DFT results

When SiCl2 on the Co/Si-terminated (110) surface of CoSi2 is calculated with RPBE//rev-vdW-DF2 (remark: the same calculation in rev-vdW-DF2 missed its lab check on binding energies), the harmonic ΔG_ads at 200 °C, 10 Pa is -0.22 eV, the harmonic ΔG_ads at 300 °C, 10 Pa is 0.04 eV and the harmonic ΔG_ads at 400 °C, 10 Pa is 0.29 eV.

We ran HSE06 on a substitutional iridium atom in diamond cubic Si (global-minimum configuration found for each charge state) and found that its CTL (+1/0) referenced to the valence band edge, cell volume changed hydrostatically by -1.5% is 0.607 eV, its CTL (+1/0) referenced to the valence band edge, cell volume changed hydrostatically by +1.5% is 0.614 eV, its Ev-referenced +1/0 charge-state transition energy at -2% biaxial strain in the (001) plane, most favourable orientation is 0.401 eV, its Ev-referenced +1/0 charge-state transition energy at +2% biaxial strain in the (001) plane, most favourable orientation is 0.372 eV and its ε(+1/0) − E_VBM for the lowest-energy orientation under [110] uniaxial stress at -1% strain is 0.507 eV.

When an O atom (bonded to C, and to 2 Mo of the surface; one of 2 alike) of intact adsorbed tricarbonyl(2,3-dimethylbutadiene)ruthenium on bare Mo(110) (coverage 0.89 per nm²) is calculated with r2SCAN on r2SCAN+rVV10 geometries (remark: at best metastable, as a reacted form is lower), the ground-state q_Bader(O) is -1.17 e, the q_Bader(O) with the core hole (hole charge included) is -0.77 e and the Bader electron gain ΔN of the adsorbate in response to core ionization (overestimates the transferred charge) is 0.80.

We ran BEEF-vdW on rescaled rev-vdW-DF2 geometries on silicon substituted for one iridium atom 0.8 Å beneath the silicon-terminated (011) surface of IrSi (c > a > b cell setting) (remark: the same calculation in rev-vdW-DF2 missed its lab check on pure metals; metastable, as the impurity lies lower away from the site; reference state: a whole plane shifted sideways, so it may depend on the slab's size) and found that its ΔE_seg (this site minus the equivalent site at 3.5 Å depth) is -0.39 eV.

We ran r2SCAN on HSE06 geometries on a substitutional chlorine atom in C in Fd-3m (charge -1, spin 1, about C2v symmetry, nucleus: C with 4 C at 1.53 to 1.59 Å, 3.7 Å from the atom with the most spin, mean of 2 alike) and found that its integrated spin magnetization in the atom's Voronoi volume is 0.013 electrons.

When the gas-phase dissociative ionization e⁻ + CH3CF2 → CH2=CF2 + H⁺ + 2 e⁻ (parent molecule: 1,1-difluoroethyl radical) is calculated with ωB97M-V//ωB97X-D3(BJ) (remark: not checked against measurements), the 0 K thermochemical threshold energy is 15.11 eV.

We ran scalar-relativistic r2SCAN on the lithium–vanadium neutral-atom pair in isolation (lowest electronic state found, unrestricted calculation) and found that its 2M_S at R = 0.7 Å is 0.00, its 2M_S at R = 0.8 Å is 0.00, its 2M_S at R = 0.9 Å is 0.00, its 2M_S at R = 1 Å is 0.00, its 2M_S at R = 1.1 Å is 2 and its 2M_S at R = 1.2 Å is 4.

We ran ωB97X-D3(BJ) on gaseous SiCl2(NCMe)⁺ (doublet, cation of: (acetonitrile)dichlorosilicon) and found that its zero-point energy correction is 1.401 eV.

We ran RPBE on rescaled r2SCAN geometries on a free-standing [001] NW (diameter 0.79 nm) of TiSi2 in Fddd (a < b < c setting, 30 atoms per wire unit cell, composition Ti10Si20, T = 300 K, transport along the wire axis) (remark: not checked against measurements; partly reconstructed from the ideal cut) and found that its G_ball (ΔEF = -0.2 eV) is 1.36 G₀, its G_ball (ΔEF = -0.1 eV) is 1.53 G₀, its G_ball (ΔEF = +0.1 eV) is 0.897 G₀ and its G_ball (ΔEF = +0.2 eV) is 1.45 G₀.

When indium-site erbium in cubic In2O3 (1 × 10²⁰ cm⁻³ neutral defects on C2 indium sites) is calculated with r2SCAN + T-matrix and Boltzmann transport (remark: this method missed its lab check), the average inverse relaxation time for phonon-defect scattering at 0.5 THz is 0.0052 ns⁻¹, the average inverse relaxation time for phonon-defect scattering at 1 THz is 0.095 ns⁻¹, the average inverse relaxation time for phonon-defect scattering at 1.5 THz is 0.62 ns⁻¹, the average inverse relaxation time for phonon-defect scattering at 2 THz is 2.9 ns⁻¹, the average inverse relaxation time for phonon-defect scattering at 3 THz is 20 ns⁻¹ and the average inverse relaxation time for phonon-defect scattering at 4 THz is 23 ns⁻¹.

When H2O adsorbed on freestanding monolayer h-BN (adsorbed as the whole molecule, 0.74 per square nanometre) is calculated with r2SCAN+rVV10 (remark: not checked against measurements), the adsorbate binding energy Eb (more negative = stronger binding) is -0.15 eV.

We ran PBE0-D3(BJ)//ωB97X-D3(BJ) on the reactant complex of the gas-phase abstraction Ru(PhEt)(chd) + CH3 → Ru(cyclo[CH2CHCHCHCHCH])(PhEt) + CH4 (doublet; PhEt: ethylbenzene, chd: 1,3-cyclohexadiene) (remark: not checked against measurements) and found that its enthalpy change from the free reactants at 298 K is -5.1 kJ/mol.

We ran r2SCAN on r2SCAN+rVV10 geometries on a C atom (bonded to H, 2 C and Hf; one of 5 alike) of intact adsorbed HfCp(NMe2)3 on bare TiN(100) (coverage 0.86 per nm²) and found that its ground-state q_Bader(C) is -0.13 e.

When the reaction Mo(cht)(CO)3 → Mo(cht)(CO)2* + CO (Mo(cht)(CO)3 = tricarbonyl(cycloheptatriene)molybdenum) at a full inhibitor layer of acetic acid (bound by AcOH + NH2* → C2H3O2* + NH3; 4.3 per nm²), less one molecule per cell, on amorphous Si3N4 with 4.3 NH2 and 4.3 NH per nm² (1.16 nm² cell) is calculated with rev-vdW-DF2//r2SCAN+rVV10 (remark: not checked against measurements; its edge-sharing tetrahedra may be unusually reactive; one patch of a glass that a learned potential made; the slab has a lower form), the transition-state level, with the zero of energy at the separated reactants is 1.07 eV, the reaction barrier from the adsorbed state is 1.81 eV, the inhibitor-induced shift in transition-state energy (inhibited minus uninhibited surface, each at its best site) is 0.34 eV, the adsorbed-product state energy with respect to the isolated reactants is 0.92 eV and the E(separated products) − E(separated reactants) is 1.10 eV.

When an O atom (bonded to 3 Ga; 2.74 Å from the defect) at an O vacancy (charge 0; the missing O was bonded to 1 In and 2 Ga; nearest metals Ga at 1.6 Å, In at 1.6 Å, Ga at 2.7 Å, Ga at 3.0 Å and In at 3.2 Å) in indium gallium oxide (amorphous, 1 In per 1 Ga) is calculated with r²SCAN (remark: not checked against measurements; a learned potential made the glass; with the core hole its sign may differ), the initial-state contribution to the O 1s binding energy shift from the average over O atoms in the defect-free film is -0.22 eV and the initial-state contribution to the O 1s binding energy shift, referenced to the same atom with no defect present is -0.06 eV.

When a Zn atom (bonded to 4 O; 3.77 Å from the defect) at interstitial H (charge -1; as H on metal; nearest metals Zn at 1.8 Å, In at 1.9 Å, Zn at 2.8 Å, Ga at 3.0 Å and Zn at 3.2 Å) in amorphous In-Ga-Zn-O (In:Ga:Zn = 1:2:1) is calculated with LAK on r2SCAN geometries (remark: such values missed their lab check; a learned potential made the glass; usually not the lowest form at this charge; includes a lasting rearrangement of the glass), the nuclear quadrupole coupling constant C_Q of ⁶⁷Zn is -13.4 MHz.

When an O atom (bonded to 1 In and 2 Zn; 3.96 Å from the defect) at interstitial H (charge -1; as a hydroxyl; nearest metals Zn at 2.4 Å, Zn at 2.5 Å, Zn at 2.6 Å, In at 3.1 Å and Ga at 3.3 Å) in InGaZnO4 in a low-density amorphous state at 5.24 g/cm³ is calculated with HSE06 on r2SCAN geometries (remark: such values missed their lab check; a learned potential made the glass; metals trap two of the electrons, and in HSE06 such forms are almost never as stable as charge +1; includes a lasting rearrangement of the glass), the ¹⁷O quadrupolar coupling constant C_Q is 5.17 MHz.

We ran PBEsol Born charges on the cell's unreacted O-H bonds (1, held in place) around the step O-H* + Hf(NEtMe)4 → O-Hf(NEtMe)3* + HNEtMe on Ge(100)-(2×1) surface made up of H–Ge–Ge–OH dimers with all OH groups on one side of the row (in-plane cell area of 1.3 nm²) (remark: not checked against measurements; the product may have lower forms; rough, from few k-points) and found that its total stretching-mode intensity IIR after the reaction step (surface-normal field) is 8 km/mol.

We ran r2SCAN+rVV10 on r2SCAN geometries on the recoil ejection of N from the surface of adsorbate-free NbN(100) (outward normal impulse on an outermost nitrogen atom bound to the surface via 5 niobium neighbors, 0.78 nm² simulation cell at 0 K) (remark: not checked against measurements) and found that its energy to remove a neutral N atom to infinity without relaxation is 7.31 eV.

When an O atom (bonded to 1 In and 2 Ga; 2.58 Å from the defect) at an O vacancy holding one H (charge +1; as H on metal; the missing O was bonded to 1 In and 3 Ga; nearest metals Ga at 2.0 Å, In at 2.3 Å, Ga at 2.4 Å, Ga at 2.9 Å and In at 3.6 Å) in amorphous In-Ga oxide (In:Ga = 1:5) is calculated with HSE06 on r2SCAN geometries (remark: such values missed their lab check; a learned potential made the glass), the ¹⁷O quadrupolar coupling constant C_Q is 3.56 MHz.

We ran ωB97M-V/SMD//B3LYP-D4 with no outer waters on aqueous [WO2F3(OH)]²⁻ (distorted octahedral, singlet) and found that its orbital energy of the HOMO is -10.032 eV, its LUMO level (possibly a diffuse orbital) is 1.080 eV, its solvation free energy (continuum model) is -878.4 kJ/mol and its μ (center-of-mass origin) is 2.39 D.

We ran r2SCAN on r2SCAN+rVV10 geometries on one He atom in Si32C16O48H32 model of organosilicate glass (SiCOH) in which one bridge in four is CH2 (remark: not checked against measurements; the glass is a bond-switching model) and found that its median of ETS − E_gas for permeation over 5 cells (TS: highest point of the easiest path through the glass, gas: free-gas reference state) is 0.24 eV and its median diffusion activation energy ED (5 cells, maximum along the most favourable pathway through the glass, measured from the most stable site) is 0.24 eV.

When the product adduct in the gas-phase ligand-exchange reaction of RuCl4 with BH3 to give RuHCl3 and BH2Cl (spin multiplicity 1) is calculated with PBE0-D3(BJ)//ωB97X-D3(BJ) (remark: not checked against measurements; a ground state's spin is unsure), the enthalpy change from the free reactants at 298 K is -131.6 kJ/mol.

We ran r2SCAN ΔSCF on cubic Sc2O3 (atom: Sc with 6 O at 2.08 to 2.16 Å) (remark: such values missed their lab check) and found that its Sc 2p binding energy minus its site-averaged value in the defect-free lattice is -0.02 eV.

When a Si vacancy near the heterointerface of Si0.75Ge0.25 coherently grown on Si(001) (4.8 Å into the Si from interface 1, at a site bonded to 4 Si) is calculated with r²SCAN (remark: one site in one model; the same calculation in HSE06 missed its lab check), the disproportionation energy U_eff for 2 D^q → D^(q+1) + D^(q−1), q = +1 is 0.09 eV, the disproportionation energy U_eff for 2 D^q → D^(q+1) + D^(q−1), q = 0 is 0.45 eV and the disproportionation energy U_eff for 2 D^q → D^(q+1) + D^(q−1), q = -1 is 0.13 eV.

When InHg in R-3m (after r2SCAN structural relaxation) is calculated with PBEsol + Boltzmann transport with a constant relaxation time (remark: the same calculation in r2SCAN missed its lab check on Hall coefficients for a constant mean free path), the ordinary Hall coefficient R0 at 295 K in a weak field parallel to a (negative for electron-like carriers) is -0.514 ×10⁻¹⁰ m³/C, the low-field ordinary RH (295 K, H ∥ c) is -0.385 ×10⁻¹⁰ m³/C and the direction-averaged initial slope dρ_H/dB of the ordinary Hall resistivity at 295 K (negative if electron-like) is -0.471 ×10⁻¹⁰ m³/C.

When the reaction N2* → 2 N* on Si-terminated tetragonal MoSi2(112) precovered with 16.9 Si per nm² (in-plane cell area 1.24 nm²) is calculated with RPBE//rev-vdW-DF2 (remark: the surface itself rearranges; the layer rearranges into a lower form than its reference; the layer has a lower arrangement that the search missed; counts from the reactant's rearranged layer), the activation barrier relative to the adsorbed reactant is 1.04 eV and the reverse activation energy relative to the separately adsorbed products is 1.77 eV.

When a missing oxygen atom in monoclinic HfO2 (net charge +1, electron spin 1/2, host O site with 3 bonds to Hf averaging 2.08 Å, symmetry close to C1) is calculated with DD-PBE0 on HSE06 geometries, the total spin population on the Hf atoms is 0.65 electrons and the total spin population on the O atoms is 0.35 electrons.

We ran r²SCAN on an O atom (bonded to 3 In; to 4 In without the defect; 2.79 Å from the defect) at interstitial H (charge +1; as a hydroxyl; nearest metals Zn at 2.6 Å, In at 2.7 Å, In at 2.7 Å, In at 2.9 Å and Zn at 2.9 Å) in amorphous In-Ga-Zn-O (In:Ga:Zn = 5:1:6) (remark: such values missed their lab check; a learned potential made the glass) and found that its ¹⁷O quadrupolar coupling constant C_Q is 4.77 MHz and its asymmetry ηQ of the quadrupole coupling tensor is 0.20.

We ran PBE0-D3(BJ) on the gas-phase reaction LaMeCl2 → LaCl2 + Me and found that its La-C bond distance to the departing ligand in the reactant complex is 2.421 Å, its total Wiberg-Mayer bond order to the leaving ligand is 0.90, its reciprocal of the compliance constant of the bond that breaks is 133 N/m, its QTAIM charge of the leaving ligand in the reactant is -0.59 e and its vertical electronic dissociation energy (unrelaxed fragments) is 317 kJ/mol.

We ran CCSD(T)//ωB97X-D3(BJ) on the gas-phase dissociative electron attachment e⁻ + AlCl2(NEtMe) → AlCl(NEtMe) + Cl⁻ (remark: not checked against measurements) and found that its 0 K thermochemical threshold energy is 1.59 eV.

When gaseous CrO2Me2⁺ (doublet, rearranged, cation of: dimethyldioxochromium) is calculated with ωB97X-D3(BJ), the zero-point energy correction is 2.214 eV.